Calculated properties

Compound	System	Theory	Remark	IR band intensity per simulation cell (electric field along the surface normal) [km/mol]
hydroxylated α-cristobalite SiO$_2$(101) (single silanols, 4.9 OH/nm²)	band of the antisymmetric C-H stretch of CH3 bonded to O (4 modes per cell) at the reacting site after the step O-Hf(OMe)3* → O-HfH(OMe)2* + H2C=O (earlier: Hf(OMe)4 monomer binds at O-H and loses OMe as MeOH), 1.6 nm² supercell	DFT-PBEsol	not checked against measurements; another conformer than in r2SCAN+rVV10; the product may have lower forms	28